| crystal | space group | method | magnetic moment per atom [μB/atom] |
|---|---|---|---|
| MgCdZn$_{2}$Te$_{4}$ | #121 | HSE06+D3 | 0.00 |
| Cu3Au-type Ag$_{3}$Au | - | r²SCAN | 0.00 |
| Sb$_{4}$S$_{3}$ | #166 | r2SCAN+rVV10 | 0.00 |
| barium trimolybdate | #14 | HSE | 0.00 |